Simulation summary

crystal & symmetry & theory & remark & result \\
\hline
BaF2(110)/ZnTe(110) interface & - & r2SCAN+rVV10 with HSE06 band edges & - & valence-band edge of BaF2 above that of ZnTe -5.04 eV; conduction-band edge of BaF2 above that of ZnTe 1.76 eV \\
P6/mmm LaCu2(0001) on Fm-3m Al(111) & - & r2SCAN+rVV10 & - & interfacial work of separation 2.64 J m-2; closest atomic contact across the interface 2.38 Å; contact potential difference 0.205 eV \\
Pm-3m CoAl(110) on F-43m AlAs(110) & - & r2SCAN+rVV10 with HSE06 band edges & this method failed a lab check: a barrier's change between two metals on one substrate & Schottky barrier to the conduction band 0.396 eV; Schottky barrier to the valence band 1.58 eV \\
FeCo(110) on top of AgAlO2(10-10) & - & r2SCAN+rVV10 & - & closest atomic contact across the interface 1.91 Å; interface dipole (ID) 0.0862 eV \\
NaI(100)/RuTe2(100) interface & - & r2SCAN+rVV10 with HSE06 band edges & - & valence-band edge of NaI above that of RuTe2 -1.42 eV; conduction-band edge of NaI above that of RuTe2 2.35 eV \\
Au(111) on top of CaSnF6(01-12) & - & r2SCAN+rVV10 & - & closest atomic contact across the interface 2.67 Å; interface dipole (ID) -0.324 eV \\
Im-3m Li(110) on P-31m Ta2N(11-2-1), fit 2 & - & r2SCAN+rVV10 & - & interfacial work of separation 2.30 J m-2; closest atomic contact across the interface 1.98 Å; contact potential difference -0.880 eV \\
Hf3Co/a-Al2O3 interface & - & r2SCAN & a learned potential made the glass; this method failed a lab check: effective work function on HfO₂ & eWF 3.59 eV \\
wurtzite aluminum nitride & P6_3mc & HSE06 with spin-orbit coupling where it matters, at 300 K & - & conduction-band DOS effective mass from HSE06 0.31 m₀ \\
F-43m GaAs(110) on Pnma CaZrO3(010), fit 4 & - & r2SCAN+rVV10 & - & interfacial work of separation 0.966 J m-2; closest atomic contact across the interface 1.98 Å; interface dipole (ID) 1.61 eV \\
In(101) on top of V2GaC(10-10), fit 4 & - & r2SCAN+rVV10 & - & interfacial work of separation 1.57 J m-2; closest atomic contact across the interface 2.40 Å; contact potential difference -0.387 eV \\
Ag(111) on top of SrMoO4(112) & - & r2SCAN+rVV10 & this method failed a lab check: work of separation & interfacial work of separation 0.571 J m-2 \\
Pm-3m ScAl3(100) on I-42m Cu2CdSnS4(001) & - & r2SCAN+rVV10 with HSE06 band edges & this method failed a lab check: a barrier's change between two metals on one substrate & Schottky barrier to the conduction band -0.230 eV; Schottky barrier to the valence band 1.30 eV \\
LiO(0001) on top of Nb2O5(100) & - & r2SCAN+rVV10 & - & interfacial work of separation 0.616 J m-2; closest atomic contact across the interface 1.91 Å; interface dipole (ID) -1.34 eV \\
SrSe(100) on top of SrS2(112), fit 2 & - & r2SCAN+rVV10 & - & interfacial work of separation 0.627 J m-2; closest atomic contact across the interface 2.89 Å; interface dipole (ID) -0.0727 eV \\
TbAsO4(100) on top of CuAlS2(101) & - & r2SCAN+rVV10 & - & interfacial work of separation 0.629 J m-2; closest atomic contact across the interface 1.82 Å; interface dipole (ID) -1.31 eV \\
Cd in contact with AlGaSb2(001) & - & r2SCAN with HSE06 band edges & this method failed a lab check: a barrier's change between two contacts on one III–V crystal; this method failed a lab check: a barrier's change between two nitrides or other such compounds on Si or Ge & Schottky barrier to the conduction band 0.664 eV; Schottky barrier to the valence band 0.184 eV \\
CuTe(001) on top of TiAlN2(001) [rock salt (100)] & - & r2SCAN+rVV10 & - & interfacial work of separation 1.25 J m-2; closest atomic contact across the interface 2.91 Å; contact potential difference 3.06 eV \\
Au(001) on Ta2C(0001) & - & r2SCAN+rVV10 & - & interfacial work of separation 4.41 J m-2; metal–substrate work of adhesion Wa (not exceeding 2σ_metal) 2.79 J m-2; contact angle θ 0 deg; film–substrate separation 2.13 Å \\
Fm-3m Al(100) on Fm-3m Cu(100) & - & r2SCAN+rVV10 & - & interfacial work of separation 3.21 J m-2; closest atomic contact across the interface 2.41 Å; contact potential difference -0.285 eV \\
Pd(111) on top of ZrCl2(0001) & - & r2SCAN+rVV10 & - & closest atomic contact across the interface 2.75 Å; interface dipole (ID) 1.12 eV \\
CuGaO2(01-12) covered by TbAs(100) & - & r2SCAN+rVV10 with HSE06 band edges & this method failed a lab check: a barrier's change between two metals on one substrate; 4f levels left out & Schottky barrier to the conduction band 0.510 eV; Schottky barrier to the valence band 1.93 eV \\
PdGa(100) on top of Ge2ON2(010) & - & r2SCAN+rVV10 & this method failed a lab check: work of separation & interfacial work of separation 2.00 J m-2 \\
AgI(100) on top of Na4OI2(001) & - & r2SCAN+rVV10 & - & interfacial work of separation 0.313 J m-2; closest atomic contact across the interface 2.96 Å; interface dipole (ID) 0.674 eV \\